First-principles data

| Compound | Case | Theory | Remark | Result |
|---|---|---|---|---|
| interstitial F in amorphous InGaZnO4 of low density (4.75 g/cm³) | at a site where it rests at charge -1 as a fluoride ion, with F bonded to Zn at 2.00 Å, Zn at 2.07 Å, Fermi level at the conduction band minimum, against ½F2 | DD-PBE0 | a learned potential made the glass; not checked against measurements; one site in one model | energy required to form the defect in charge state -1 -4.00 eV |
| CH2CCHC adsorbed on Ru(0001) already carrying 9.8 O adatoms per square nanometre | 1.02 nm² surface supercell | RPBE//rev-vdW-DF2 | the same calculation in rev-vdW-DF2 missed its lab check on clean surfaces; the layer rearranges into a higher form than its reference, and a lower one may exist | energy of formation from CH4(g) and H2(g) 6.68 eV; E_ads − E_ads(clean surface), positive if weaker 1.84 eV |
| MoH2 adsorbed on the Mo(110) surface | - | r2SCAN+rVV10//rev-vdW-DF2 | the same calculation in rev-vdW-DF2 missed its lab check | ΔE_f vs. Mo(s) and H2(g) -0.21 eV |